rev-vdW-DF2 gives cyclo[CH2CH2CH2CHCH] adsorbed on Mo/N-terminated β-Mo2N(001) a smallest bond length between C of the adsorbate and Mo of the surface of 2.21 Å, a smallest bond length between H of the adsorbate and Mo of the surface of 2.09 Å, a longest C–C bond in the adsorbed species of 1.54 Å and an adsorbate C–H bond length of 1.14 Å.